DFT results

monoclinic HfO2 (P21/c), Ba on Hf's site next to F on O's site, charge 0, spin 1/2, on the O site with 3 Hf at a mean 2.08 Å, about C1 symmetry, nucleus: Hf with 7 O at 1.98 to 2.36 Å, 2.27 Å from the atom with the most spin by DFT-HSE06 (remark: this charge is never the stable one) -> N↑ − N↓ in the atom's Voronoi cell -0.013 electrons, s contribution to the site's PAW-sphere spin magnetisation -0.001 electrons, PAW-sphere p spin population of the atom -0.001 electrons, d-orbital spin population in the atom's PAW sphere -0.012 electrons